## orthorhombic NiPtRhOs (space group Pmmm)
RPA@PBEsol results
remark: doubtful: it includes the strain energy of another functional's geometry
formation energy from the elements: 0.2 eV atom⁻¹

## PdNi2AuIn2 (space group Cmmm)
PET-OMat-S (machine-learned potential) results
formation energy from the elements: -0.1 eV atom⁻¹

## AgAlTe2 (space group Amm2)
DFT-LDA results
remark: doubtful: it includes the strain energy of another functional's geometry
formation energy from the elements: -0.2 eV atom⁻¹

## tetragonal GaBa$_2$O$_4$ (space group I4/mmm)
r2SCAN+D4 results
formation energy from the elements: -2.4 eV atom⁻¹